Simulation summary

formula & space group & case & theory & volume [Å³ per atom] \\
\hline
C$_{16}$H$_4$Br$_4$N$_4$ & P$\bar{1}$ & +3.6% (100) biaxial strain & r2SCAN+D3(BJ) & 14 \\